Computed values

formula; symmetry; case; theory; remark; density of states within about 0.4 eV of the Fermi energy [states/eV per atom]
TiMoSi3C5; P3m1; In_{Mo} center, 1 in 4; BEEF-vdW; doubtful: the average over energy may be far from the value at the Fermi level itself, and can even change the other way; 0.256
CoPd4; C2/m; -; HISS; doubtful: the cells may be in different spin or electronic states, so their differences needn't come from the stated change; 0.397
Mg3Sc3CuGe2; P31m; -; r2SCAN; -; 0.416
CaMg2Rh; Pnma; -; AM05; -; 0.492
Sc3Ir2Ni; P-3m1; Pd substituting for Ir (site 2 of 3), 1 in 12; PBEsol; -; 0.507
AlB2; P6/mmm; Pt substituting for Al, 1 in 24; PBEsol; -; 0.134
La8Sb5Te; I-4; Pb_{Sb} center (site 2 of 2), 1 in 10; MVS; -; 0.918
vanadium aluminum carbide MAX phase; -; Zr_{V} center, 1 in 16; r2SCAN; -; 0.528